Simulation summary

- tetragonal VPt8 (I4/mmm, no. 139): DFT (PBEsol) formation energy from the elements -0.3 eV/atom
- Ir4Rh (R-3m), neutral Rh-on-Ir antisite (next to 9 Ir and 3 Rh), 35-atom cell: r2SCAN meta-GGA mean outward NN displacement Δr around the defect 0.004 Å, maximum atomic displacement in the host lattice 0.007 Å
- tetragonal Ba2TiSe4 (I4/mmm, no. 139): DFT (PBEsol) formation energy from the elements -1.7 eV/atom
- monoclinic MnCoPdAu6 (Cm, no. 8): r2SCAN meta-GGA Mn–neighbour distance averaged over the 12 closest atoms 2.849 Å, Co–neighbour distance averaged over the 12 closest atoms 2.840 Å
- rhombohedral Ge11Si (R3, no. 146), neutral germanium vacancy defect (v_Ge) (site 3 of 7), Si-rich environment, 48 atoms per supercell: SevenNet-0 (machine-learned potential) formation energy 1.4 eV
- L21 Ni2CuSb, neutral nickel vacancy defect (v_Ni), 32-atom simulation cell, with respect to the elemental phases: HSE06 hybrid DFT (remark: doubtful: it includes the strain energy of another functional's geometry) formation energy 0.2 eV
- trigonal ZrTi2Re8Al (P3m1, no. 156): MACE-MPA-0 (machine-learned potential) elastic stiffness coefficient c44 61.44 GPa, frequency of the highest optical mode at Γ in the computed cell 230.7 cm⁻¹, energy of mixing ΔE_mix (reference states: Ti3Re8Al and Zr3Re8Al, both in space group P3m1) -5.599 meV/atom, Poisson's ratio νH in the Hill approximation 0.369, longitudinal acoustic velocity (polycrystalline average) 5.208 km s⁻¹, transverse sound velocity vt of the polycrystalline aggregate 2.376 km s⁻¹
- tetragonal Ru4IrNiAl4 (P4mm, no. 99): MS-PBEl (remark: doubtful: it includes the strain energy of another functional's geometry) formation energy from the elements -0.5 eV/atom
- hexagonal WMo2Ru3 (P-6m2, no. 187): DFT (PBEsol) K0 311 GPa
- ordered SrMg0.5Zn0.5, (110) surface slab, ca. 8 Å thick: DFT (PBEsol) (remark: doubtful) electronic density of states near the Fermi level (within about 0.2 eV) 1.150 states/eV per atom
- orthorhombic MnCr2TeO8 (Cmmm, no. 65), neutral chromium vacancy defect (v_Cr), 24-atom simulation cell, with respect to the elemental phases: r²SCAN+rVV10 (remark: not the ground state) formation energy 7.8 eV
- monoclinic ordered In0.6Ga0.4As0.1P0.5Sb0.4 (C2, no. 5): PET-OMat-S (machine-learned potential) longitudinal acoustic velocity (polycrystalline average) 4.211 km s⁻¹, transverse sound velocity vt of the polycrystalline aggregate 2.392 km s⁻¹, ΘD (elastic) 260.2 K
- Ti2GaC MAX phase, chlorine atom occupying a carbon lattice site (Cl_C), 1/8 substitution: optB86b-vdW electronic density of states near the Fermi level (within about 0.4 eV) 0.449 states/eV per atom
- (101) tetragonal La3Ta2N6 surface (I4/mmm, no. 139), 11.9 Å thin film: r2SCAN meta-GGA calculated band-gap energy 0.0 eV
- Fe2Si (P-3m1), Cu substituting for Fe (next to 3 Fe and 5 Si), 1 in 24: DFT (PBEsol) electronic density of states near the Fermi level (within about 0.4 eV) 0.684 states/eV per atom, degree of spin polarisation around EF 16.12 %, M_tot per cell 23.21 μB, largest on-site spin moment 2.557 μB
- monoclinic Al4B2As3Sb3 (Cm, no. 8): DFT-LDA (remark: doubtful: it includes the strain energy of another functional's geometry) formation energy from the elements 0.0 eV/atom